Computed values

Formula & Method & Remark & Single-path hopping rate in the most favorable direction at 25 °C [s⁻¹] & Single-path hopping rate in the most favorable direction at 100 °C [s⁻¹] & Single-path hopping rate in the most favorable direction at 250 °C [s⁻¹] & Single-path hopping rate in the most favorable direction at 400 °C [s⁻¹] \\
\hline
isolated platinum adatom on the (100) surface of copper subjected to 1.5% tensile biaxial strain & transition-state theory on PBEsol with r²SCAN+rVV10's prefactor & not checked against measurements & 2.1e-06 & 0.0089 & 130 & 25000 \\